r2SCAN+rVV10 gives the InTeS(11-1) surface (P2_1/c, #14) a surface energy of 0.34 J/m². r2SCAN gives the BaLaGa3O7(221) surface (Cmm2, #35) a surface energy of 1.05 J/m². r2SCAN+rVV10 gives the PbSb2O6-type CaSb2O6(10-11) surface a surface energy of 1.22 J/m². r2SCAN+rVV10 gives the La5IrPb2(100) surface (Pbam, #55) a surface energy of 0.90 J/m². r2SCAN predicts that the (10-10) surface of LaFeTeO6 (P312) has a surface energy of 1.14 J/m². r2SCAN+rVV10 gives the (20-1) surface of ZnXe7I8F56 (C2/m) a surface energy of 0.19 J/m². r2SCAN predicts that the Sn2NbAsP6O24(01-12) surface (R3, #146) (remark: may be polar) has a surface energy of 0.99 J/m². r2SCAN gives the ScNiZn(001) surface (Cmcm, #63) (ISPIN = 1) a surface energy of 1.64 J/m². r2SCAN gives the Bi2GaO5(20-1) surface (Cc, #9) (remark: may be polar) a surface energy of 0.69 J/m². r2SCAN+rVV10 gives the Mg3Hg12WS16(211) surface (I-43m, #217) a surface energy of 0.26 J/m². r2SCAN+rVV10 predicts that the LiHgI3(150) surface (Cmc2_1, #36) (remark: perhaps lowered by a distortion) has a surface energy of 0.21 J/m². r2SCAN gives the LiMgIrAl(111) surface (F-43m, #216) a surface energy of 1.09 J/m². r2SCAN+rVV10 gives the ordered Hg0.2Cd0.8Te(132) surface (I-4, #82) a surface energy of 0.35 J/m². r2SCAN predicts that the Zr3GeC(001) surface (Cmcm, #63) has a surface energy of 2.14 J/m². r2SCAN+rVV10 predicts that the ordered BiSe0.5S2.5(100) surface (Cmcm, #63) (remark: perhaps lowered by a distortion) has a surface energy of 0.20 J/m². r2SCAN gives the Fe4Ir(110) surface (I4/m, #87) a surface energy of 2.66 J/m². r2SCAN gives the Ta3Ga2N(310) surface (P4_132, #213) a surface energy of 2.10 J/m². r2SCAN gives the (110) surface of Ge5Se6 (C2/m) a surface energy of 0.15 J/m². r2SCAN gives the TmPdGa2(112) surface (Cmcm, #63) a surface energy of 1.37 J/m². r2SCAN predicts that the Ta3Ni4(110) surface (I4/mmm, #139) (ISPIN = 1) has a surface energy of 2.45 J/m². r2SCAN predicts that the Ba2AgTe4(111) surface (P-4m2, #115) has a surface energy of 0.41 J/m². r2SCAN+rVV10 gives the (110) surface of N2S3O (Cc) a surface energy of 0.16 J/m². r2SCAN predicts that the alpha-CsReO4(001) surface (I4_1/amd, #141) (remark: perhaps lowered by a distortion) has a surface energy of 0.15 J/m². r2SCAN predicts that the Mn3Fe2(10-14) surface (R-3m, #166) has a surface energy of 1.80 J/m².